At the RPBE level, the (112) Pd₅HgSb surface (P4/mmm, No. 123) shows an O adsorption energy (RPBE) of 1.77 eV, a CO adsorption energy (RPBE) of -1.50 eV and a ΔE(*O) − ΔE(*CO) (GGA-RPBE) of 3.267 eV.

According to HSE06 hybrid DFT, copper(II) tetracyanidoborate (C2/m, No. 12) has a calculated bandgap of 4.79 eV.